When the reaction Mo(CH2CHCH2)Cp(CO)2* → Mo(CH2CHCH2)Cp(CO)* + CO* on Mo(110) precovered with 11.4 H per nm² (slab area 1.75 × 10⁻¹⁴ cm² per cell) is calculated with harmonic transition-state theory on rev-vdW-DF2 (remark: this method missed its lab check on clean surfaces' barriers; an adsorbed state may be short-lived; no saddle, as the path falls straight to the products; may be too fast, as any rise to the separated fragments isn't counted), the log10 of the forward rate constant in s⁻¹ (200 °C) is 11.5, the log10 of the forward rate constant in s⁻¹ (300 °C) is 11.9 and the log10 of the forward rate constant in s⁻¹ (400 °C) is 12.2.

We ran harmonic transition-state theory on RPBE//rev-vdW-DF2 on the reaction RuCp2* → Ru(Cp)* + (Cp)* on Ru(0001) precovered with 7.5 NH per nm² (slab area 1.59 × 10⁻¹⁴ cm² per cell) (remark: the barrier may be too high, as the path starts above the reactants' lowest state; DFT didn't follow the whole path; may be too fast, as any rise to the separated fragments isn't counted; the reactant is unbound in this method, so this means little) and found that its log10 of the forward rate constant in s⁻¹ (200 °C) is -18.0, its log10 of the forward rate constant in s⁻¹ (300 °C) is -12.7 and its log10 of the forward rate constant in s⁻¹ (400 °C) is -8.9.

When the surface reaction H2_ads + Cl_ads → HCl_ads + H_ads on Rh(111) is calculated with harmonic transition-state theory on optB88-vdW//rev-vdW-DF2 (remark: the same calculation in rev-vdW-DF2 missed its lab check on barriers; only an estimate, as no saddle converged), the log10 of the forward rate constant in s⁻¹ (200 °C, per site at unit coverages) is -1.2, the log10 of the forward rate constant in s⁻¹ (300 °C, per site at unit coverages) is 1.2, the log10 of the forward rate constant in s⁻¹ (400 °C, per site at unit coverages) is 3.0 and the log10 of the backward rate constant in s⁻¹ (300 °C, per site at unit coverages) is 8.1.